{"compound": "Pd2Ge", "space_group": "Pnma", "method": "DFT-r2SCAN", "resistivity times mean free path along worst axis [×10⁻¹⁶ Ω m²]": 29.8}
{"compound": "Bi₃Au₄Pd₂", "space_group": "C2/m, #12", "method": "DFT-r2SCAN", "resistivity times mean free path along worst axis [×10⁻¹⁶ Ω m²]": 15.7}
{"compound": "CoFe₅", "space_group": "P2/m, #10", "method": "DFT-r2SCAN", "resistivity times mean free path along worst axis [×10⁻¹⁶ Ω m²]": 10.1, "spin polarisation of current [%]": 59}
{"compound": "MgZrZn3", "space_group": "Cmcm", "method": "DFT-r2SCAN", "resistivity times mean free path along worst axis [×10⁻¹⁶ Ω m²]": 35.9}
{"compound": "SnCoEr", "space_group": "Pnma, #62", "method": "DFT-r2SCAN", "resistivity times mean free path along worst axis [×10⁻¹⁶ Ω m²]": 43.7}
{"compound": "MgGe₂", "space_group": "R-3m, #166", "method": "DFT-r2SCAN", "resistivity times mean free path along worst axis [×10⁻¹⁶ Ω m²]": 27.4}
{"compound": "C₈H₃ClN₃OS₄", "space_group": "Pna2₁, #33", "method": "r2SCAN+rVV10", "resistivity times mean free path along worst axis [×10⁻¹⁶ Ω m²]": 399, "spin polarisation of current [%]": 58}
{"compound": "Ga₂Ru₃Zr₂", "space_group": "C2/m, #12", "method": "DFT-r2SCAN", "resistivity times mean free path along worst axis [×10⁻¹⁶ Ω m²]": 28.9}
{"compound": "PdMg₁₁Sr", "space_group": "C2/m, #12", "method": "DFT-r2SCAN", "resistivity times mean free path along worst axis [×10⁻¹⁶ Ω m²]": 15.7}
{"compound": "Bi₄Pd₂Rh", "space_group": "C2/m, #12", "method": "DFT-r2SCAN", "resistivity times mean free path along worst axis [×10⁻¹⁶ Ω m²]": 22.4}
{"compound": "Al₅Ga₂Sc₄", "space_group": "P2/m, #10", "method": "DFT-r2SCAN", "resistivity times mean free path along worst axis [×10⁻¹⁶ Ω m²]": 22.6}
{"compound": "Pd₂NaGe₂", "space_group": "I4/mmm, #139", "method": "DFT-r2SCAN", "resistivity times mean free path along worst axis [×10⁻¹⁶ Ω m²]": 13.6}